amorphous InGaZnO₄ cooled from the melt at 3 K/ps, Ga atom (bonded to 4 O; 2.82 Å from the defect) at an O vacancy holding two H (charge 0; as two H on metals; the missing O was bonded to 2 In, 1 Ga and 1 Zn; nearest metals Ga at 1.7 Å, Zn at 2.0 Å, In at 2.2 Å, In at 2.6 Å and Zn at 3.3 Å) by HSE06 on r2SCAN geometries (remark: such values missed their lab check; a learned potential made the glass) -> quadrupole interaction constant C_Q of the ⁷¹Ga nucleus -17.6 MHz